DFT results

SrCaP2 (P-62m); r2SCAN+rVV10 shifted to the HSE06 gap; calculated energy difference ΔE (absorption onset minus band gap): 0.78 eV; direct-transition absorption onset at α = 10 × 10⁴ cm⁻¹: 2.40 eV; direct absorption coefficient at 589 nm: 2.4 per μm; ideal PCE at 0.5 μm absorber thickness (direct transitions only): 12.3 %